Simulation summary

Crystal  Symmetry  Case  Functional  Remark  Electron affinity [eV]  lab value
Ba2CePtO6  Fm-3m  (110) surface, ending in 2 O over Ba2CePtO2, from the bulk band edges  hybrid DFT (HSE06)  -  3.47  -
BaFeN2  Cmce  (010) surface, ending in Ba over 2 N, from the bulk band edges  hybrid DFT (HSE06)  The ionisation energy lies outside the usual range, so it may be wrong  0.26  -
AgAlTeSe  Cc  (110) surface, terminated by Se over Al, from the bulk band edges  hybrid DFT (HSE06)  -  3.87  -
SrV(PO4)2  C2/m  (101) surface, ending in 2 O over 2 O and P, from the bulk band edges  r²SCAN+U  -  5.64  -
Ba2BiInSe5  Cmc21  (010) surface, ending in Se over Se, from the bulk band edges  r²SCAN+rVV10  -  4.53  -
Y<sub>2</sub>CS  R-3m  (10-11) surface, terminated by a half-occupied layer of S over Y, from the bulk band edges  hybrid DFT (HSE06)  -  3.82  -
La(H<sub>2</sub>PO<sub>2</sub>)<sub>3</sub>  P-1  (001) surface, terminated by O over H<sub>2</sub>P and H, from the bulk band edges  DFT (r2SCAN)  -  1.81  -
calcium yttrium copper telluride CaYCuTe<sub>3</sub>  P2<sub>1</sub>/m  (001) surface, terminated by 2 Te over Y, from the bulk band edges  hybrid DFT (HSE06)  -  4.04  -
CaZr(AsO<sub>4</sub>)<sub>2</sub>  I-4m2  (332) surface, terminated by O over O and 2 O, from the bulk band edges  hybrid DFT (HSE06)  -  2.58  -
V2Fe3Ge2  R3m  (10-11) surface, ending in Ge over Fe, V, Fe, Ge and Fe, from the bulk band edges  hybrid DFT (HSE06)  -  3.68  -
C3H4KN7O  P21  (10-1) surface, ending in half a plane of H over CN2, from the bulk band edges  r²SCAN+rVV10  -  2.02  -
RbCrO<sub>3</sub>Cl  P2<sub>1</sub>/c  (100) surface, terminated by Cl over CrO, from the bulk band edges  DFT (r2SCAN)  -  4.78  -
CaSnO3  Cmcm  (001) surface, ending in CaO over O, from the bulk band edges  DFT (r2SCAN)  -  2.14  -
cubic AlF<sub>3</sub>  -  (110) surface, terminated by a half-occupied layer of F over AlF, from the bulk band edges  DFT (r2SCAN)  -  4.33  -
monoclinic Cu<sub>2</sub>GeS<sub>3</sub>  -  (010) surface, terminated by a half-occupied layer of Cu<sub>2</sub>S<sub>2</sub> over CuGeS<sub>2</sub>, from the bulk band edges  hybrid DFT (HSE06)  -  4.45  -
Nd2TeS2  P-3m1  (01-11) surface, ending in S over Nd, from the bulk band edges  r²SCAN+rVV10  4f levels left out  3.59  -
scandium indium sulfide ScInS<sub>2</sub>  R-3m  (0001) surface, terminated by a half-occupied layer of In over S, from the bulk band edges  DFT (r2SCAN)  -  3.54  -
C<sub>8</sub>H<sub>8</sub>Cu<sub>2</sub>N<sub>8</sub>  P2<sub>1</sub>/c  (011) surface, terminated by N over N<sub>2</sub>H, from the bulk band edges  r²SCAN+rVV10  -  2.99  -
Cs2SrV4O12  P4/mmm  (100) surface, ending in half a plane of CsSr over 4 O, from the bulk band edges  DFT (r2SCAN)  -  1.77  -
manganese hafnium oxide MnHfO<sub>3</sub>  R-3  (10-14) surface, terminated by O over 2 O, from the bulk band edges  r²SCAN+U  -  2.23  -
titanium tantalum oxide Ti<sub>3</sub>TaO<sub>8</sub>  P2  (010) surface, terminated by 2 O over Ti, from the bulk band edges  DFT (r2SCAN)  -  3.99  -
Sr<sub>3</sub>V<sub>2</sub>H<sub>2</sub>O<sub>5</sub>  Immm  (103) surface, terminated by H over O, Sr and VO, from the bulk band edges  DFT (r2SCAN)  -  2.46  -
LaCuOS  P4/nmm  (101) surface, terminated by La over CuO, from the bulk band edges  hybrid DFT (HSE06)  -  0.31  -
lutetium niobium chloride LuNb<sub>6</sub>Cl<sub>18</sub>  R-3  (01-12) surface, terminated by 2 Cl over Cl, from the bulk band edges  hybrid DFT (HSE06)  -  4.78  -
TiGeO<sub>4</sub>  I-4m2  (100) surface, terminated by TiGeO<sub>4</sub> over TiGeO<sub>4</sub>, from the bulk band edges  hybrid DFT (HSE06)  -  4.17  -
melilite-type Ba<sub>2</sub>MgGe<sub>2</sub>O<sub>7</sub>  -  (001) surface, terminated by 2 Ba over 2 O, from the bulk band edges  hybrid DFT (HSE06)  -  -1.16  -
cesium manganese oxide Cs<sub>3</sub>MnO<sub>3</sub>  P-1  (001) surface, terminated by O over Cs, from the bulk band edges  r²SCAN+U  The ionisation energy lies outside the usual range, so it may be wrong  -0.48  -
SnP<sub>2</sub>O<sub>6</sub>  P2<sub>1</sub>/c  (100) surface, terminated by Sn over O, from the bulk band edges  hybrid DFT (HSE06)  -  1.59  -
KVO2(SO4)·3H2O  P21  (001) surface, ending in OH over O, from the bulk band edges  DFT (r2SCAN)  -  4.37  -
cubic perovskite CsHgF<sub>3</sub>  Pm-3m  (100) surface, terminated by a half-occupied layer of CsF over HgF<sub>2</sub>, from the bulk band edges  DFT (r2SCAN)  -  4.21  -
PrSiP<sub>3</sub>  Pna2<sub>1</sub>  (110) surface, terminated by a half-occupied layer of P over SiP, Pr, Pr, P, SiP (out of SiP<sub>2</sub>) and P, from the bulk band edges  hybrid DFT (HSE06)  4f levels left out  3.62  -
4H-Ge  P63/mmc  (10-10) surface, ending in Ge over 2 Ge, from the bulk band edges  hybrid DFT (HSE06)  -  4.13  Ge (cubic, Fd-3m): electron affinity = 4 eV